Computed values

## magnesium iron phosphide Mg₂Fe₃P (R3̄m, no. 166), Ru atom occupying a Fe lattice site, substitution level 1/12
r2SCAN results
remark: not the ground state
lattice constant a: 4.987 Å
lattice constant c: 11.36 Å
mean distance from the doped site to its 12 nearest neighbours: 2.666 Å
change in volume per atom: 1.444 %

## KP2BiS6 (P21), Se substituting for S (site 2 of 6), 1 in 24
HSE06 results
lattice constant a: 6.729 Å
lattice constant b: 7.727 Å
lattice constant c: 10.06 Å
mean distance from the doped site to its nearest neighbour: 2.182 Å
change in volume per atom: 0.819 %

## two-layer pseudowollastonite (CaSiO₃), Zr atom occupying a Ca lattice site (site 2 of 2), substitution level 1/6
HSE06 results
lattice constant a: 11.79 Å
lattice constant b: 6.810 Å
lattice constant c: 10.56 Å
mean distance from the doped site to its 8 nearest neighbours: 2.496 Å
change in volume per atom: -1.032 %

## Co-Ga compound Co₃Ga (Fm3̄m, no. 225), Ni atom occupying a Co lattice site (next to 8 Co), substitution level 1/24
r2SCAN results
lattice constant a: 5.668 Å
mean distance from the doped site to its 8 nearest neighbours: 2.467 Å
change in volume per atom: -0.061 %

## In3Al3N5P (Cm)
r2SCAN results
lattice constant a: 12.85 Å
lattice constant b: 3.408 Å
lattice constant c: 8.214 Å

## Sr-Rh-Pd-In compound Sr₂RhPd₃In₄ (C222, no. 21)
r2SCAN results
lattice constant a: 6.477 Å
lattice constant b: 6.501 Å
lattice constant c: 10.97 Å

## silver mercury oxide Ag₂HgO₄ (I4₁/a, no. 88)
r2SCAN results
lattice constant a: 5.967 Å
lattice constant c: 10.13 Å
density: 8.847 g/cm³
mean distance to the nearest neighbour: 2.066 Å
mean distance from Ag to its 4 nearest neighbours: 2.000 Å

## La₂Co₄Ge₃P (P4mm, no. 99)
PBEsol results
lattice constant a: 3.976 Å
lattice constant c: 10.21 Å

## wurtzite GaP (P6₃mc, no. 186), Sc atom occupying a Ga lattice site, substitution level 1/18
r2SCAN results
lattice constant a: 3.865 Å
lattice constant c: 6.365 Å
mean distance from the doped site to its 4 nearest neighbours: 2.517 Å
change in volume per atom: 1.656 %

## barium lanthanum zinc silicide BaLaZn₂Si₂ (P3̄m1, no. 164), Ga atom occupying a Zn lattice site, substitution level 1/8
r2SCAN results
lattice constant a: 4.257 Å
lattice constant c: 9.405 Å
mean distance from the doped site to its 3 nearest neighbours: 2.484 Å
change in volume per atom: -0.054 %

## thortveitite (Sc2Si2O7) (C2/m), Cr substituting for Sc, 1 in 8
HSE06 results
lattice constant a: 6.463 Å
lattice constant b: 8.456 Å
lattice constant c: 4.674 Å
mean distance from the doped site to its 6 nearest neighbours: 2.020 Å
change in volume per atom: -1.374 %

## palladium silicide Pd₅Si (Cmcm, no. 63)
r2SCAN results
lattice constant a: 2.902 Å
lattice constant b: 15.86 Å
lattice constant c: 7.609 Å

## titanium rhodium sulfide Ti₂RhS₄ (C2/m, no. 12)
r2SCAN results
lattice constant a: 12.79 Å
lattice constant b: 3.428 Å
lattice constant c: 5.896 Å
density: 4.690 g/cm³
mean distance to the nearest neighbour: 2.415 Å
β of the conventional cell: 116.5 °

## Pt-Ni-Cu compound PtNiCu₃ (C2, no. 5), Pd atom occupying a Ni lattice site, substitution level 1/7
r2SCAN results
lattice constant a: 4.435 Å
lattice constant b: 12.97 Å
lattice constant c: 2.659 Å
mean distance from the doped site to its 12 nearest neighbours: 2.610 Å
change in volume per atom: 1.139 %

## Al₂PAs (P4̄m2, no. 115), Ge atom occupying an As lattice site, substitution level 1/8
r2SCAN results
lattice constant a: 3.924 Å
lattice constant c: 11.28 Å
mean distance from the doped site to its 4 nearest neighbours: 2.470 Å
change in volume per atom: 0.315 %

## Li2ZnSnS4 (Pc), Na substituting for Li (site 1 of 2), 1 in 8
r2SCAN results
lattice constant a: 6.424 Å
lattice constant b: 6.751 Å
lattice constant c: 10.33 Å
mean distance from the doped site to its 4 nearest neighbours: 2.667 Å
change in volume per atom: 2.312 %

## Nb3MoS7Se (R3m)
r2SCAN+rVV10 results
lattice constant a: 3.317 Å
lattice constant c: 73.35 Å

## Ga₆AlP₄As₃ (Imm2, no. 44), In atom occupying a Ga lattice site (site 6 of 6), substitution level 1/12
r2SCAN results
lattice constant a: 3.945 Å
lattice constant b: 3.944 Å
lattice constant c: 39.03 Å
mean distance from the doped site to its 4 nearest neighbours: 2.526 Å
change in volume per atom: 1.728 %

## hafnium tungsten titanium oxide Hf₂WTiO₈ (C2, no. 5), N atom occupying an O lattice site (next to 2 Hf and 1 W), substitution level 1/24
r2SCAN results
lattice constant a: 5.561 Å
lattice constant b: 10.14 Å
lattice constant c: 5.560 Å
mean distance from the doped site to its 3 nearest neighbours: 2.000 Å
change in volume per atom: -0.093 %

## strontium palladium tin germanide Sr₂Pd₄SnGe₃ (P4̄m2, no. 115)
r2SCAN results
lattice constant a: 4.437 Å
lattice constant c: 10.46 Å
density: 7.558 g/cm³
mean distance to the nearest neighbour: 2.724 Å
mean distance from Pd to its 4 nearest neighbours: 2.582 Å

## Sc-Ta compound Sc₈Ta (I4/mmm, no. 139)
r2SCAN results
lattice constant a: 9.683 Å
lattice constant c: 4.571 Å

## SrPb2Ti3O9 (Pm), Zr substituting for Ti (site 2 of 3), 1 in 6
r2SCAN results
lattice constant a: 5.716 Å
lattice constant b: 3.928 Å
lattice constant c: 9.194 Å
mean distance from the doped site to its 5 nearest neighbours: 2.054 Å
change in volume per atom: 2.245 %

## Ag₂Al₂STe₃ (C2, no. 5)
r2SCAN results
lattice constant a: 12.99 Å
lattice constant b: 6.286 Å
lattice constant c: 6.159 Å

## Zr6InAl (Pm-3), Ge substituting for Al, 1 in 4
r2SCAN results
lattice constant a: 5.586 Å
mean distance from the doped site to its 12 nearest neighbours: 3.099 Å
change in volume per atom: -0.422 %